2H-WS₂ (P63/mmc) with a substitutional Ta_W density of 5.7×10²⁰ cm⁻³ (3.12% of the W sublattice), bulk layered crystal, periodic array of neutral dopants, at the undoped r2SCAN+rVV10 lattice, site symmetry -6m2 by r2SCAN+rVV10 (remark: not checked against measurements) -> mean nearest-neighbor distance of Ta 2.442 Å, displacement of Ta from the lattice site 0.00 Å, mean nearest-neighbor distance of the replaced atom in the undoped host 2.409 Å